Computed values

compound & symmetry & case & method & remark & result & observed \\
\hline
Sc$_2$HfNiCu$_2$Al$_3$ & Amm2, No. 38 & - & r2SCAN meta-GGA & - & E$_{form}$ -0.55 eV atom⁻¹ & - \\
intermetallic HfCoAl$_5$ & P4/mmm, No. 123 & neutral antisite Al on the Hf sublattice, 28 atoms per supercell & mBEEF & - & DOS within ~0.4 eV of E$_F$ 0.349 states/eV per atom & - \\
Ca2AuGe2 & C2/m & Ta substituting for Ca (11-fold site), 1 in 12 & HSE06 hybrid DFT & - & DOS within ~0.4 eV of E$_F$ 0.222 states/eV per atom & - \\
In2GaP3 & C2/m & - & r2SCAN+D4+SOC & - & theoretical E$_g$ 0.00 eV & - \\
intermetallic MgY$_2$Sn$_9$ & P4/mmm, No. 123 & Lu-for-Y substitution, sublattice concentration 1/4 & r2SCAN meta-GGA & - & ΔE$_{sub}$ 0.52 eV & - \\
yttrium cobalt nickel silicide (Y$_2$CoNi$_3$Si$_4$) & P-4m2, No. 115 & - & r2SCAN meta-GGA & - & spin polarization near the Fermi level 5.21 %; maximum atom-resolved spin moment 0.958 μ_B & - \\
AgGaTe2 & R3m & - & PBEsol+D3 & doubtful: it includes the strain energy of another functional's geometry & E$_{form}$ -0.11 eV atom⁻¹ & AgGaTe2 (I-42d): formation enthalpy -140.2 kJ/mol \\
ruthenium palladium arsenide (RuPdAs) & F-43m, No. 216 & Ge-for-As substitution, sublattice concentration 1/16 & HSE06 hybrid DFT & - & DOS within ~0.4 eV of E$_F$ 0.371 states/eV per atom & - \\
Ga$_3$AlN$_2$P$_2$ & P1, No. 1 & - & DFT-LDA & - & DOS within ~0.4 eV of E$_F$ 0.059 states/eV per atom & - \\
InGaAlSb3 & Cm & Se substituting for Sb (next to 1 Al, 1 Ga and 2 In), 1 in 18 & HSE06 hybrid DFT & - & theoretical widest DOS gap near the Fermi level E$_F$ 0.695 eV; theoretical electronic gap between occupied and empty levels 0.000 eV & - \\
calcium copper phosphide (CaCu$_4$P$_2$) & R-3m, No. 166 & Si-for-P substitution, sublattice concentration 1/8 & r2SCAN+rVV10 & - & ΔE$_{sub}$ 0.85 eV & - \\
indium vanadium oxide (In$_2$V$_2$O$_7$) & C2/m, No. 12 & - & PET-OMat-S (machine-learned potential) & - & mean atomic volume 14.0 Å³ per atom & - \\
intermetallic Au$_8$Ag$_3$Ga$_2$ & Cmmm, No. 65 & neutral Ag vacancy (10-fold site), 26-atom simulation cell, with respect to the elemental phases & SG4 & doubtful: it includes the strain energy of another functional's geometry & E$_{form}$ 0.93 eV & - \\
manganese cobalt germanide (MnCoGe) & P6$_3$/mmc, No. 194 & (10-10) face, t$_{film}$ = 7.0 Å & GGA-PBEsol & - & DOS within ~0.2 eV of E$_F$ 0.831 states/eV per atom; spin polarization near the Fermi level -18.61 %; maximum atom-resolved spin moment 2.641 μ_B & - \\
ordered AlP$_{0.5}$Sb$_{0.5}$ & R3m, No. 160 & (11-20) face, t$_{film}$ = 10.3 Å & BEEF-vdW & - & ionization potential (IP) 5.21 eV & - \\
nickel vanadium oxide (Ni$_2$V$_2$O$_7$) & C2/c, No. 15 & - & r2SCAN+rVV10 & not the ground state & hole conductivity effective mass (directional harmonic mean) 2.658 mₑ; maximum atom-resolved spin moment 1.630 μ_B & - \\